{"formula": "TaSiC2", "sg": "R3m", "xc": "PBEsol", "density of states within about 0.4 eV of the Fermi level [states/eV per atom]": 0.339}
{"formula": "Ge2AlSi13", "sg": "P1", "case": "middle dopant pair", "xc": "MACE-MPA-0 (machine-learned potential)", "interaction energy of the pair (negative for attraction) [eV]": 0.025}
{"formula": "(110) vacancy-ordered double perovskite cesium chlorostannate surface", "sg": "Fm-3m", "case": "3.7 Å thick", "xc": "HSE06@PBE", "electron affinity [eV]": 3.5}
{"formula": "titanium molybdenum silicide (TiMo2Si6)", "sg": "C222", "case": "neutral B interstitial defect, supercell size: 36 atoms", "xc": "optB88-vdW", "density of states within about 0.4 eV of the Fermi level [states/eV per atom]": 0.328}
{"formula": "CuPt-type AlInP2", "case": "Pb on the In site, on 1 of 7 sublattice sites", "observed": "Al0.5In0.5P (alloy, F-43m): smallest direct gap = 2.61 eV (film, 6e+17 carriers per cm³, p-type cladding layer in laser structure, photoreflectance)", "xc": "PBEsol", "remark": "doubtful: the moment doesn't fit the electron count, so bands are partly filled on this k-mesh", "theoretical widest gap near the Fermi level [eV]": 0.702, "theoretical gap between filled and empty levels [eV]": 0.000}
{"formula": "TaMo intermetallic", "sg": "Cmmm", "case": "(100) face, 8.0 Å thick", "xc": "PBEsol", "density of states within about 0.2 eV of the Fermi level [states/eV per atom]": 1.101}
{"formula": "InBNP", "sg": "P3m1", "case": "(11-20) surface, 6.8 Å film", "xc": "r2SCAN", "theoretical band gap [eV]": 0.8}
{"formula": "tungsten molybdenum boride (W3MoB8)", "sg": "P3m1", "xc": "optB88-vdW", "density of states within about 0.4 eV of the Fermi level [states/eV per atom]": 0.284}
{"formula": "CoCuAl intermetallic", "sg": "I4mm", "xc": "r2SCAN", "remark": "doubtful", "density of states within about 0.2 eV of the Fermi level [states/eV per atom]": 0.434}
{"formula": "sodium tantalum niobium oxide (Na2TaNbO6)", "sg": "R-3", "xc": "PBE0@PBE", "theoretical smallest direct gap [eV]": 4.813}
{"formula": "(11-20) zinc silicon nitride surface", "sg": "P3m1", "case": "7.7 Å thick", "xc": "r²SCAN+D3(BJ)", "surface energy [J/m²]": 1.5}
{"formula": "red copper oxide", "sg": "P42/nnm", "case": "biaxially strained by -1.5% in the (001) plane", "observed": "unstrained Cu2O (cuprite, Pn-3m): band gap = 2.17 eV", "xc": "HSE06", "theoretical widest gap near the Fermi level [eV]": 2.051, "theoretical gap between filled and empty levels [eV]": 2.051}